Calculated properties

1. Ru(0001) surface with a 1/4 ML p(2×2) oxygen adlayer in hcp hollow sites, surface Ru atom (bonded to 9 Ru, and to C of the adsorbate; 1.2 Å below the adsorbate-free surface's top heavy atom) beside the adsorbed product of the step Pt(MeCp)Me3 → Pt(MeCp)Me2* + Me*, coverage 0.99 per nm²: r²SCAN+rVV10 (remark: the product may have lower forms) shortest Ru–Ru bond length 2.59 angstrom, largest bonded Ru–Ru distance 2.71 angstrom, Ru–C(ads) bond length 2.13 angstrom